Computed values

crystal & space group & method & remark & energy of mixing from SnGeSe4 and SnGeTe4 in the P-42c structure [meV/atom] \\
\hline
Sn₂Ge₂Te₃Se₅ & P1, No. 1 & WC & doubtful: it includes the strain energy of another functional's geometry & -16.97 \\
Sn₂Ge₂Te₇Se & P1, No. 1 & HSE06 & doubtful: it includes the strain energy of another functional's geometry & 8.536 \\